First-principles data

| Compound | Symmetry | Case | Functional | Remark | a_iso(²⁷Al) [MHz] | ²⁷Al anisotropic hyperfine constant b (A∥ = a + 2b) [MHz] |
|---|---|---|---|---|---|---|
| theta-Al2O3 | - | V(O)-V(Al) complex, charge +1, spin 1, on the Al site with 4 O at a mean 1.77 Å and the O site with 3 Al at a mean 1.83 Å, about C1 symmetry, nucleus: Al with 6 O at 1.82 to 1.95 Å, part of the defect, 3.57 Å from the atom with the most spin | DD-PBE0 on HSE06 geometries | the isotropic part lacks core polarization | -13.8 | 0.41 |
| wurtzite AlN | P6_3mc, no. 186 | C(N), charge +1, spin 1, about C1 symmetry, nucleus: Al with 3 N at 1.84 to 1.87 Å and 1 C at 2.04 Å, 2.04 Å from the atom with the most spin | DD-PBE0 on HSE06 geometries | the isotropic part lacks core polarization | -9.11 | 6.52 |